First-principles data

a-In-Ga-O (cation ratio In:Ga = 1:2), O atom (neighbours Ga at 1.89 Å (which has 5 O), Ga at 2.07 Å (5 O), In at 2.09 Å (5 O), In at 2.22 Å (6 O); 3.97 Å from the defect) at an O vacancy (charge +2; the missing O was bonded to 2 In and 1 Ga; nearest metals Ga at 2.1 Å, In at 2.4 Å, In at 2.7 Å, Ga at 3.0 Å and Ga at 3.4 Å), broadening width 1 eV, energies corrected to reproduce the experimental peak in ZnO
functional: r2SCAN with a full core hole
remark: such values missed their lab check; a learned potential made the glass
onset of the O K-edge absorption (where the cross-section reaches 0.25 Mb): 531.96 eV
centroid of the O K-edge absorption (over 528 to 548 eV): 539.17 eV
peak energy of the O K-edge absorption (1st of 3 peaks): 534.6 eV
peak energy of the O K-edge absorption (2nd of 3 peaks): 539.7 eV
peak energy of the O K-edge absorption (3rd of 3 peaks): 546.8 eV

amorphous InGaZnO4 of low density (5.53 g/cm³), O atom (of a hydroxyl; neighbours In at 2.18 Å (which has 5 O), In at 2.30 Å (5 O), In at 2.35 Å (6 O); H at 0.977 Å; 0.98 Å from the defect) at interstitial H (charge +1; as a hydroxyl; nearest metals In at 2.6 Å, In at 2.6 Å, In at 2.7 Å, Ga at 2.8 Å and Ga at 2.8 Å), 1 eV broadening, energy scale calibrated to ZnO's measured peak
functional: LAK with a full core hole on r2SCAN geometries
remark: such values missed their lab check; a learned potential made the glass; includes a lasting rearrangement of the glass
onset of the O K-edge absorption (where the cross-section reaches 0.25 Mb): 533.38 eV
centroid of the O K-edge absorption (over 528 to 548 eV): 539.23 eV
peak energy of the O K-edge absorption (1st of 3 peaks): 536.1 eV
peak energy of the O K-edge absorption (2nd of 3 peaks): 538.6 eV
peak energy of the O K-edge absorption (3rd of 3 peaks): 546.6 eV

amorphous In-Ga oxide (In:Ga = 2:1), O atom (of those within 4 Å) whose 1s level changes most at an O vacancy (charge +2)
functional: r2SCAN with a full core hole
remark: such values missed their lab check; a learned potential made the glass; some sites aren't minima in HSE06; some sites include a lasting rearrangement of the glass
onset of the O K-edge absorption (where the cross-section reaches 0.25 Mb, with 1 eV broadening, calibrated to ZnO's measured peak, mean over 35 sites): 531.71 eV
onset of the O K-edge absorption (where the cross-section reaches 0.25 Mb, with 1 eV broadening, calibrated to ZnO's measured peak, lowest of 35 sites): 530.73 eV
onset of the O K-edge absorption (where the cross-section reaches 0.25 Mb, with 1 eV broadening, calibrated to ZnO's measured peak, highest of 35 sites): 532.57 eV
scatter (1σ) of the onset of the O K-edge absorption (over 35 sites): 0.49 eV
onset of the O K-edge absorption (where the cross-section reaches 0.25 Mb, with 1 eV broadening, calibrated to ZnO's measured peak, mean over the 11 sites where it's bonded to 2 In and 1 Ga): 531.59 eV
onset of the O K-edge absorption (where the cross-section reaches 0.25 Mb, with 1 eV broadening, calibrated to ZnO's measured peak, mean over the 7 sites where it's bonded to 2 In and 2 Ga): 532.01 eV

a-InGaZnO (In:Ga:Zn = 1:2:1), O atom (neighbours Ga at 1.82 Å (which has 4 O), Zn at 1.97 Å (4 O), In at 2.05 Å (5 O)), sample 6, generated by quenching, no defect introduced, smeared by 1 eV, energy axis anchored to the peak position measured for ZnO
functional: r2SCAN with half a core hole
remark: such values missed their lab check; a learned potential made the glass
onset of the O K-edge absorption (where the cross-section reaches 0.25 Mb): 531.67 eV
centroid of the O K-edge absorption (over 528 to 548 eV): 538.87 eV
peak energy of the O K-edge absorption (1st of 2 peaks): 534.8 eV
peak energy of the O K-edge absorption (2nd of 2 peaks): 540.3 eV

a-InGaZnO (In:Ga:Zn = 3:1:1), mean spectrum of 64 random O atoms, undefected, smeared by 1 eV, with the energy correction that puts the ZnO peak at its measured position
functional: r2SCAN with half a core hole
remark: such values missed their lab check; a learned potential made the glass
onset of the O K-edge absorption (where the cross-section reaches 0.25 Mb): 531.61 eV
centroid of the O K-edge absorption (over 528 to 548 eV): 538.61 eV
peak energy of the O K-edge absorption (1st of 2 peaks): 534.0 eV
peak energy of the O K-edge absorption (2nd of 2 peaks): 538.1 eV

amorphous In-Ga-Zn oxide (In:Ga:Zn = 3:2:1), O atom (of a hydroxyl; neighbours In at 2.15 Å (which has 6 O), In at 2.19 Å (5 O), Zn at 2.42 Å (5 O); H at 0.985 Å; 0.98 Å from the defect) at interstitial H (charge +1; as a hydroxyl; nearest metals In at 2.4 Å, In at 2.6 Å, Ga at 2.6 Å, Ga at 2.6 Å and Zn at 2.7 Å), 1 eV broadening, energy scale calibrated to ZnO's measured peak
functional: LAK with a full core hole on r2SCAN geometries
remark: such values missed their lab check; a learned potential made the glass
onset of the O K-edge absorption (where the cross-section reaches 0.25 Mb): 533.47 eV
centroid of the O K-edge absorption (over 528 to 548 eV): 539.09 eV
peak energy of the O K-edge absorption (1st of 3 peaks): 535.3 eV
peak energy of the O K-edge absorption (2nd of 3 peaks): 538.1 eV
peak energy of the O K-edge absorption (3rd of 3 peaks): 539.8 eV

a-Ga-Zn-O (cation ratio Ga:Zn = 2:1), O atom (neighbours Ga at 1.85 Å (which has 5 O), Ga at 1.86 Å (4 O), Zn at 2.05 Å (5 O)), sample 3, generated by quenching, no defect introduced, smeared by 1 eV, energy axis anchored to the peak position measured for ZnO
functional: r2SCAN with a full core hole
remark: such values missed their lab check; a learned potential made the glass
onset of the O K-edge absorption (where the cross-section reaches 0.25 Mb): 532.48 eV
centroid of the O K-edge absorption (over 528 to 548 eV): 538.66 eV
peak energy of the O K-edge absorption (1st of 3 peaks): 534.6 eV
peak energy of the O K-edge absorption (2nd of 3 peaks): 537.6 eV
peak energy of the O K-edge absorption (3rd of 3 peaks): 545.4 eV

a-InGaZnO (In:Ga:Zn = 2:3:1), O atom (neighbours Ga at 1.88 Å (which has 4 O), Ga at 1.88 Å (4 O), Ga at 1.89 Å (5 O)), sample 3, generated by quenching, no defect introduced, smeared by 1 eV, energy axis anchored to the peak position measured for ZnO
functional: r2SCAN with half a core hole
remark: such values missed their lab check; a learned potential made the glass
onset of the O K-edge absorption (where the cross-section reaches 0.25 Mb): 532.95 eV
centroid of the O K-edge absorption (over 528 to 548 eV): 539.31 eV
peak energy of the O K-edge absorption (1st of 2 peaks): 535.3 eV
peak energy of the O K-edge absorption (2nd of 2 peaks): 537.3 eV

a-In-Zn-O (cation ratio In:Zn = 1:2), O atom (of a hydroxyl; neighbours In at 2.22 Å (which has 6 O), In at 2.26 Å (6 O), Zn at 2.29 Å (5 O); H at 0.973 Å; 0.97 Å from the defect) at interstitial H (charge +1; as a hydroxyl; nearest metals Zn at 2.3 Å, Zn at 2.5 Å, In at 2.7 Å, In at 2.7 Å and In at 2.7 Å), broadening width 1 eV, energies corrected to reproduce the experimental peak in ZnO
functional: LAK with a full core hole on r2SCAN geometries
remark: such values missed their lab check; a learned potential made the glass
onset of the O K-edge absorption (where the cross-section reaches 0.25 Mb): 533.23 eV
centroid of the O K-edge absorption (over 528 to 548 eV): 539.26 eV
peak energy of the O K-edge absorption (1st of 2 peaks): 535.6 eV
peak energy of the O K-edge absorption (2nd of 2 peaks): 539.2 eV

a-In-Zn-O (cation ratio In:Zn = 1:5), O atom (of a hydroxyl; neighbours Zn at 1.99 Å (which has 4 O), Zn at 2.07 Å (4 O), In at 2.17 Å (5 O); H at 1.022 Å; 1.02 Å from the defect) at interstitial H (charge +1; as a hydroxyl; nearest metals Zn at 2.4 Å, Zn at 2.5 Å, Zn at 2.5 Å, Zn at 2.6 Å and In at 2.7 Å), broadening width 1 eV, energies corrected to reproduce the experimental peak in ZnO
functional: r2SCAN with half a core hole
remark: such values missed their lab check; a learned potential made the glass
onset of the O K-edge absorption (where the cross-section reaches 0.25 Mb): 532.88 eV
centroid of the O K-edge absorption (over 528 to 548 eV): 540.30 eV
peak energy of the O K-edge absorption (1st of 3 peaks): 535.3 eV
peak energy of the O K-edge absorption (2nd of 3 peaks): 541.7 eV
peak energy of the O K-edge absorption (3rd of 3 peaks): 544.7 eV

a-In-Ga-O (cation ratio In:Ga = 1:5), O atom (neighbours Ga at 1.78 Å (which has 4 O), Ga at 1.79 Å (4 O); 3.26 Å from the defect) at an O vacancy (charge 0; the missing O was bonded to 1 In and 2 Ga; nearest metals Ga at 1.4 Å, In at 2.0 Å, Ga at 2.7 Å, Ga at 2.9 Å and Ga at 3.3 Å), broadening width 1 eV, energies corrected to reproduce the experimental peak in ZnO
functional: r2SCAN with a full core hole
remark: such values missed their lab check; a learned potential made the glass
onset of the O K-edge absorption (where the cross-section reaches 0.25 Mb): 531.38 eV
centroid of the O K-edge absorption (over 528 to 548 eV): 538.61 eV
peak energy of the O K-edge absorption (1st of 2 peaks): 534.8 eV
peak energy of the O K-edge absorption (2nd of 2 peaks): 541.8 eV

a-InGaZnO (In:Ga:Zn = 1:4:1), O atom (neighbours Ga at 1.83 Å (which has 4 O), Ga at 1.92 Å (5 O), Ga at 1.94 Å (5 O)), sample 3, generated by quenching, no defect introduced, smeared by 1 eV, energy axis anchored to the peak position measured for ZnO
functional: r2SCAN with a full core hole
remark: such values missed their lab check; a learned potential made the glass
onset of the O K-edge absorption (where the cross-section reaches 0.25 Mb): 532.58 eV
centroid of the O K-edge absorption (over 528 to 548 eV): 539.32 eV
peak energy of the O K-edge absorption (1st of 4 peaks): 534.6 eV
peak energy of the O K-edge absorption (2nd of 4 peaks): 538.2 eV
peak energy of the O K-edge absorption (3rd of 4 peaks): 542.1 eV
peak energy of the O K-edge absorption (4th of 4 peaks): 546.4 eV

amorphous Ga-Zn oxide (Ga:Zn = 1:5), O atom (neighbours Ga at 1.81 Å (which has 4 O), Zn at 1.96 Å (4 O), Zn at 2.08 Å (5 O)), defect-free, quenched sample 6, rearranged to a lower form, 1 eV broadening, energy scale calibrated to ZnO's measured peak
functional: r2SCAN with half a core hole
remark: such values missed their lab check; a learned potential made the glass
onset of the O K-edge absorption (where the cross-section reaches 0.25 Mb): 531.94 eV
centroid of the O K-edge absorption (over 528 to 548 eV): 538.64 eV
peak energy of the O K-edge absorption (1st of 2 peaks): 536.3 eV
peak energy of the O K-edge absorption (2nd of 2 peaks): 540.6 eV